First-principles data

Ti3Ta2Pt4Cu (P4mm); DFT (PBE); density of states within about 0.2 eV of the Fermi level: 0.988 states/eV per atom
hexagonal HfSiC<sub>2</sub> (P6<sub>3</sub>mc), under biaxial strain of +1.6% in the (0001) plane; HSE06 hybrid DFT; calculated band gap: 2.09 eV
LiPbN (P42/mmc); PET-MAD-S 1.6 (machine-learned potential); elastic constant C11: 105.2 GPa; elastic constant C12: 35.32 GPa; elastic constant C13: 49.07 GPa; elastic constant C33: 124.9 GPa; elastic constant C44: -6.42 GPa
trigonal TiCoNiSi<sub>6</sub> (P3m1); DFT (PBEsol); lattice constant a: 3.661 Å; lattice constant c: 10.74 Å; density: 4.447 g/cm³; mean distance to the nearest neighbour: 2.315 Å; shortest distance from Ti to its first shell of neighbours: 2.585 Å; longest distance from Ti to its first shell of neighbours: 2.833 Å
trigonal SrCd<sub>2</sub>Si<sub>2</sub> (P-3m1), at the lattice parameters of SrAl<sub>2</sub>Si<sub>2</sub>; PBE+D3; calculated band gap: 0.00 eV
hexagonal Hf<sub>4</sub>AlN<sub>3</sub> (P6<sub>3</sub>/mmc); DFT (PBE); formation energy: -1.44 eV/atom
Sc<sub>2</sub>Se<sub>2</sub>Te, sheet; DFT (PBEsol); ionization energy: 5.62 eV
trigonal ScInGa<sub>2</sub>O<sub>6</sub> (P-3m1); DFT (PBE); lowest optical phonon at the zone centre (negative if imaginary): 92.56 cm⁻¹
BaSn (Cmcm); TPSS (remark: doubtful: it includes the strain energy of another functional's geometry); formation energy: -0.75 eV/atom
NaAuF4 (I4/mcm); HSE06@PBE; calculated smallest direct gap: 4.117 eV
cubic Co<sub>3</sub>Te<sub>4</sub> (Fd-3m); MACE-MPA-0 (machine-learned potential); bulk modulus: 90 GPa
Si8C5Ge3 (Cm), +1.2% uniaxial strain along [001]; PET-OMat-S (machine-learned potential); energy relative to the unstrained cell: 1.266 meV/atom; uniaxial stress, positive in tension: 2.403 GPa
tetragonal SnO<sub>2</sub> (P4<sub>2</sub>/nmc); r²SCAN+rVV10; calculated smallest direct gap: 1.834 eV; vs lab value: SnO2 (P42/mnm): band gap = 3.5 eV (n-type electrode)
Ca2Pd2Ge (Fdd2), -0.5% biaxial strain in the (100) plane; DFT (PBEsol); energy relative to the unstrained cell: 0.352 meV/atom; mean in-plane stress, positive in tension: -0.458 GPa
trigonal ordered InP<sub>0.5</sub>Sb<sub>0.5</sub> (P3m1); DFT (PBE); lowest optical phonon at the zone centre (negative if imaginary): 32.00 cm⁻¹
trigonal CoPtTe<sub>2</sub> (P-3m1); PET-OMat-S (machine-learned potential); bulk modulus: 104 GPa
HfTa2NbO8 (Imm2), -0.8% biaxial strain in the (100) plane; DFT (PBE); density of states within about 0.4 eV of the Fermi level: 0.367 states/eV per atom; energy relative to the unstrained cell: 2.635 meV/atom; mean in-plane stress, positive in tension: -4.247 GPa
tetragonal ordered GaP<sub>0.5</sub>As<sub>0.5</sub> (P-4m2), at the lattice parameters of Al<sub>2</sub>PAs; DFT (PBE); elastic constant C33: 112.5 GPa; elastic constant C44: 57.31 GPa; Poisson's ratio (Hill average): 0.230; longitudinal speed of sound in a polycrystal: 5.337 km/s; transverse speed of sound in a polycrystal: 3.159 km/s; elastic Debye temperature: 370.9 K
K2NaBiF6 (P4/mmm); revTPSS; calculated band gap: 3.46 eV
orthorhombic ordered Sn<sub>0.125</sub>Si<sub>0.875</sub> (Amm2), under biaxial strain of -2% in the (001) plane; GFN1-xTB (tight binding); energy relative to the unstrained cell: 6.989 meV/atom; mean in-plane stress, positive in tension: -2.478 GPa
hexagonal MoSeTe (P-6m2), under biaxial strain of +1% in the (0001) plane; GW (G0W0 from PBE); calculated band gap: 0.86 eV
Pt2GeSi2 (I4/mmm); DFT (PBEsol); formation energy: -0.34 eV/atom
rhombohedral CoAl<sub>3</sub> (R-3m); EAM (force field) (remark: doubtful: it relaxed to a cell whose proportions differ from the given one's by over 8%; without LO-TO splitting); highest zone-center phonon frequency: 310 cm-1
orthorhombic Ta<sub>2</sub>O<sub>5</sub> (Pbam); MACE-MPA-0+D3(BJ) (machine-learned potential) (remark: doubtful: it relaxed to a cell whose proportions differ from the given one's by over 8%); energy relative to the Pmm2 structure: 85.87 meV/atom